First-principles data

Task: estimate the PBEsol result for CoCu3 (Cmmm) (remark: without LO-TO splitting).
Answer: maximum zone-center phonon frequency (no LO-TO splitting) 279 1/cm

Task: estimate the GFN1-xTB (tight binding) result for ordered Si0.5Ge0.5 (#187) (-0.5% isotropic strain within the (10-10) plane).
Answer: lowest Γ-point phonon frequency excluding acoustic modes (imaginary reported as negative) 61.05 1/cm